Calculated properties

Q: What does HSE06 give for an C atom in an interstitial position near the boundary between nitrided SiO2 and 4H-SiC polar faces (1.2 Å into the amorphous SiO2 from interface 1, the Si face, (0001), of 4H-SiC against nitrided SiO2, bonded to 1 C + 1 H at charge +2, bonded to 1 C + 1 H + 2 Si at charge -2) (remark: one site in one model; the defect moves or rebonds away from this site; not converged with the cell's size; this method missed its lab check; includes rebonding)?
A: The vertical +2-to-+1 level measured from the valence band maximum of 4H-SiC is 1.76 eV, the reorganization energy in the final charge state, q = +2 → +1 is 1.09 eV, the vertical +1-to-+2 level measured from the valence band maximum of 4H-SiC is -0.38 eV, the reorganization energy in the final charge state, q = +1 → +2 is 1.05 eV and the ΔQ = (Σ m_i ΔR_i²)^½ between charge states +2 and +1 is 7.5 amu^½ Å.